Calculated properties

- polar o-Hf0.5Zr0.5O2 co-doped on the cation sublattice with Sc (6.25%) and W (3.12%), cell and ions relaxed to zero stress, single Zr15Hf14Sc2WO64 SQS cell: r2SCAN+rVV10 (remark: not checked against measurements) cell parameter a 5.247 Å, b-axis lattice parameter 5.029 Å, c lattice parameter 5.058 Å
- rock salt GaN with Mg on 16.7% of the cation sites and Hf on 16.7% of the cation sites, stress-free, one quasi-random Ga32Mg8Hf8N48 cell: r²SCAN (remark: not checked against measurements) cell parameter a 4.312 Å
- NaCl-type GaN with 4.17% Zn and 4.17% Ti substitution on the cation sublattice, cell and ions relaxed to zero stress, single Ga44Zn2Ti2N48 SQS cell: r²SCAN (remark: not checked against measurements) cell parameter a 4.226 Å
- magnesium- and germanium-codoped wurtzite GaN, with 25% and 25% of cation sites occupied, respectively, cell and ions relaxed to zero stress, single Ga24Mg12Ge12N48 SQS cell: HSE (remark: not checked against measurements) cell parameter a 3.214 Å, c lattice parameter 5.181 Å
- zinc blende ZnO doped with 66.7% Mg on the cation sites, cell and ions relaxed to zero stress, single Mg32Zn16O48 SQS cell: DFT-LDA (remark: not checked against measurements) cell parameter a 4.506 Å
- Zr-substituted GaN in the zinc blende structure, 6.25% of cation sites, charge-balanced by empty cation sites (2.08% of cation sites), cell and ions relaxed to zero stress, single Ga44Zr3N48 SQS cell: r²SCAN (remark: not checked against measurements) cell parameter a 4.532 Å
- w-AlN:In with In at 16.7% of cation sites, (0001) film, in-plane biaxial strain +1%, a single quasi-random Al40In8N48 configuration: r²SCAN (remark: not checked against measurements) cell parameter a 3.209 Å, c lattice parameter 5.079 Å
- w-Ga0.75Sc0.25N:B with B at 12.5% of cation sites, cell and ions relaxed to zero stress, single Ga30Sc12B6N48 SQS cell: DFT-LDA (remark: not checked against measurements) cell parameter a 3.203 Å, c lattice parameter 4.971 Å
- AlN in the sodium chloride structure with Be occupying 6.25% of the cation positions and 2.08% of the N positions left vacant to balance the charge, cell and ions relaxed to zero stress, single Al45Be3N47 SQS cell: r²SCAN (remark: not checked against measurements) cell parameter a 4.034 Å
- Zr3Al2 in P4_2/mnm: r²SCAN unit-cell edge length a 7.658 Å, unit-cell parameter c 6.984 Å; vs experiment: a = 7.63, c = 6.998 Å (Zr3Al2 type)
- Hf0.5Zr0.5O2 in the polar orthorhombic Pca2_1 phase, (011) film, in-plane biaxial strain -3%, a single quasi-random Hf16Zr16O64 configuration: GGA-PBEsol (remark: not checked against measurements) cell parameter a 5.085 Å, b-axis lattice parameter 5.050 Å, c lattice parameter 5.050 Å
- HfO2:Y (Pca2₁, 12.5% cation-site substitution, 3.12% of O sites vacant for charge balance), (001) film, in-plane biaxial strain 0%, a single quasi-random Hf28Y4O62 configuration: r2SCAN+rVV10 (remark: not checked against measurements) cell parameter a 5.244 Å, b-axis lattice parameter 5.057 Å, c lattice parameter 5.110 Å
- polar orthorhombic (Pca21) Hf0.5Zr0.5O2 with Gd on 6.25% of the cation sites and compensating vacancies on 1.56% of the O sites, (111) film at +1% biaxial strain, one quasi-random Hf15Zr15Gd2O63 cell: r2SCAN+rVV10 (remark: not checked against measurements) cell parameter a 5.286 Å, b-axis lattice parameter 5.081 Å, c lattice parameter 5.114 Å
- w-Al0.67Sc0.33N:B with B at 8.33% of cation sites, (0001) film, in-plane biaxial strain 0%, a single quasi-random Al28Sc16B4N48 configuration: DFT-LDA (remark: not checked against measurements) cell parameter a 3.229 Å, c lattice parameter 4.835 Å
- rutile TiO2 with 1 Nd for Ti and 1 interstitial H in 8 formula units, lowest arrangement found, stress-free, space group P1, the ideal rutile cell's axes a ≤ b: r2SCAN+rVV10 (remark: not checked against measurements; the rutile cell is partly reconstructed) lattice parameter along the a axis 4.728 Å, unit cell parameter b 4.828 Å, unit cell parameter c 3.045 Å, V/f.u. 34.60 Å³, maximum deviation of the cell angles from 90° 5.4 °
- a (111) superlattice of rock-salt MgO and BeO, 5 and 1 cation planes in turn, stress-free, space group C2/m, pseudocubic axes a ≤ b ≤ c: DFT-LDA (remark: not checked against measurements) lattice parameter along the a axis 3.889 Å, unit cell parameter b 4.231 Å, unit cell parameter c 4.264 Å, V/f.u. 17.51 Å³, maximum deviation of the cell angles from 90° 2.3 °